Compound	Theory	Remark	Thermochemical threshold energy at 0 K [eV]
electron-impact fragmentation of IrH2F2 gas into the cation IrH2F⁺ and the atomic anion F⁻	ωB97M-V//ωB97X-D3(BJ)	not checked against measurements	10.28
the gas-phase ion-pair formation e⁻ + SO2(OH) → SO(OH)⁺ + O⁻ + e⁻	B2GP-PLYP-D3(BJ)//ωB97X-D3(BJ)	not checked against measurements	11.09